Computed values

Crystal & Symmetry & Case & Theory & Result \\
\hline
Pd$_5$Sn$_7$ intermetallic & I4mm & - & HSE06 & lowest optical phonon at the zone centre (negative if imaginary) 57.13 cm⁻¹ \\
Mn$_2$RhB$_2$ (manganese rhodium boride) & Cmmm & - & PBEsol & lowest optical phonon at the zone centre (negative if imaginary) 137.8 cm⁻¹ \\
Al$_3$P$_2$Sb & I-4m2 & constrained to the Al$_3$P$_2$As lattice & LDA & lowest optical phonon at the zone centre (negative if imaginary) 66.92 cm⁻¹ \\
MgZnSSe & P-4m2 & +3% biaxial strain in the (001) plane, other dimensions held & PBEsol & lowest optical phonon at the zone centre (negative if imaginary) 56.35 cm⁻¹; mean electronic relative permittivity 5.560; long-wavelength refractive index (mean over directions) 2.358; birefringence (extraordinary less ordinary index) -0.053 \\